DFT results

- tetragonal Rb₂NbSeCl₅ [I4mm, #107]: r²SCAN+D3(BJ) hole mass (harmonic mean over directions) 1.261 m_e
- trigonal Zn₂SiO₄ [P3̄m1, #164]: GGA-PBEsol hole mass (harmonic mean over directions) 1.287 m_e, shear modulus (Hill average) 32.93 GPa, Young's modulus (Hill average) 91.53 GPa, elastic constant C11 156.6 GPa, elastic constant C12 126.3 GPa